{"compound": "matlockite-type BiOCl (001) surface", "method": "band alignment in G0W0 (on r2SCAN's bands)", "ionisation energy by G0W0 [eV]": 8.72, "electron affinity by G0W0 at the most stable face [eV]": 4.70}
{"compound": "calcium oxide (CaO₂)", "space_group": "#15", "method": "r2SCAN+rVV10", "energy of formation [eV/atom]": -2.23, "measured": "CaO2 (I4/mmm): formation enthalpy = -661 kJ/mol, or -2.28 eV/atom (298 K)"}
{"compound": "YScAl2O6", "space_group": "Pmc21", "method": "DFT-r2SCAN", "net moment [μB/atom]": 0.00}
{"compound": "intermetallic PdPtIn", "space_group": "#12", "method": "DFT-r2SCAN", "volume [Å³/atom]": 16.6}
{"compound": "rubidium lithium gallium oxide (Rb₂Li₃GaO₄)", "space_group": "#72", "method": "DFT-r2SCAN", "theoretical band gap [eV]": 4.39}
{"compound": "cesium lithium yttrium oxide (Cs₂Li₃YO₄)", "space_group": "#72", "method": "DFT-PBE", "energy of formation [eV/atom]": -1.95}
{"compound": "SrPt2Ge2", "space_group": "I4/mmm", "system": "(103) surface", "method": "DFT-PBE", "work function [eV]": 3.68}
{"compound": "calcium ruthenium hydride (Ca₂RuH₆)", "space_group": "#225", "method": "DFT-HSE06", "theoretical least direct gap [eV]": 3.91}
{"compound": "La2PO2", "space_group": "Cmce", "method": "DFT-r2SCAN", "theoretical band gap [eV]": 1.36}
{"compound": "KCuO", "space_group": "I4/mmm", "system": "(110) surface", "method": "r2SCAN+rVV10", "ionization energy [eV]": 2.77}
{"compound": "PbThSi₂O₈", "space_group": "#119", "method": "DFT-HSE06", "theoretical band gap [eV]": 1.91}
{"compound": "CsIr2Sn2", "space_group": "I4/mmm", "method": "DFT-r2SCAN", "net moment [μB/atom]": 0.00}
{"compound": "copper tin sulfide (Cu₅Sn₂S₇)", "space_group": "#5", "method": "DFT-r2SCAN", "net moment [μB/atom]": 0.00}
{"compound": "LaCoGe", "space_group": "P4/nmm", "system": "(001) surface", "method": "PET-MAD (on structures that it relaxed, not DFT)", "barrier to splitting gaseous NH3 by a learned potential, which relaxed the structures [eV]": 0.41, "barrier to splitting adsorbed NH3 by a learned potential, which relaxed the structures [eV]": 0.96}
{"compound": "barium beryllium oxide (BaBe₂O₃)", "space_group": "#70", "method": "r2SCAN+rVV10", "net moment [μB/atom]": 0.00}
{"compound": "intermetallic RaMg₂Bi₂", "space_group": "#164", "method": "r2SCAN+rVV10", "volume [Å³/atom]": 35.1}
{"compound": "palmierite-type Sr₃V₂O₈", "method": "DFT-r2SCAN", "density [g/cm³]": 4.48, "energy above competing phases [meV/atom]": -101, "cohesive energy [eV/atom]": 6.01}
{"compound": "potassium rhodium arsenide (KRh₂As₂)", "space_group": "#139", "method": "r2SCAN+rVV10", "density [g/cm³]": 6.26, "cohesive energy [eV/atom]": 4.43, "states at Fermi level [per eV per atom]": 0.29}
{"compound": "lithium calcium oxide (Li₂Ca₄O₅)", "space_group": "#164", "method": "an optimally tuned hybrid (PBE-based)", "theoretical excess of the least direct gap over the band gap, by the optimally tuned hybrid [eV]": 0.43, "tuned share of exact exchange at short range [%]": 31.6, "spread of the Wannier function that it's tuned on [Å²]": 1.15}
{"compound": "hafnium chloride (HfCl)", "space_group": "#166", "method": "r2SCAN+rVV10", "density [g/cm³]": 8.21, "energy above competing phases [meV/atom]": -128, "cohesive energy [eV/atom]": 5.53, "states at Fermi level [per eV per atom]": 0.18}
{"compound": "intermetallic Y₂PdCu", "space_group": "#225", "method": "DFT-PBE", "net moment [μB/atom]": 0.00}
{"compound": "Si: the Si(001) surface with 1 N and 3 O added, structure 3a3f49", "method": "Our DFT code (PBEsol)", "energy from the start [eV]": -4.39}
{"compound": "Pt on H on 2-plane ZnS on GaP(110)", "method": "Our DFT code (PBE)", "electron barrier [eV]": 1.97, "log10 of the density of mid-gap states [per eV and cm²]": 13.08, "work of separation [J/m²]": 0.982, "pinning slope S": 0.47}
{"compound": "Li₄BrCl₃", "space_group": "#221", "method": "DD-RSH-CAM with spin-orbit coupling", "theoretical excess of the least direct gap over the band gap by DD-RSH-CAM [eV]": 0.02}
{"compound": "r-BS", "method": "DFT-HSE06", "theoretical least direct gap [eV]": 4.27}
{"compound": "Ga-doped GeSi (50% Si, [Ga] = 10^18.7 cm⁻³) grown at 450 °C", "method": "VASP (PBEsol)", "remark": "an upper limit", "log10 of the compensating charge per cm³": 12}
{"compound": "intermetallic TiNbPt₈ (001) surface", "space_group": "#38", "method": "RPBE", "adsorption energy of H by RPBE [eV]": -0.25, "adsorption energy of OH by RPBE [eV]": 0.66, "adsorption energy of H less that of OH by RPBE [eV]": -0.91}
{"compound": "K4MgCdO4", "space_group": "C2", "method": "DFT-r2SCAN", "volume [Å³/atom]": 18.2}
{"compound": "zirconium tin oxide (ZrSnO₄)", "space_group": "#65", "method": "DFT-r2SCAN", "density [g/cm³]": 6.06, "energy above competing phases [meV/atom]": 41, "cohesive energy [eV/atom]": 6.15}
{"compound": "cerium rhodium silicide (CeRh₆Si₄)", "space_group": "#187", "method": "the free ion's multiplets", "free f ion's effective moment at 300 K [μB]": 2.6}
{"compound": "Ni₂Sb₃P", "space_group": "#6", "method": "DFT-r2SCAN", "net moment [μB/atom]": 0.00}
{"compound": "ThSiSe", "space_group": "#44", "method": "DFT-HSE06", "energy of formation [eV/atom]": -1.38}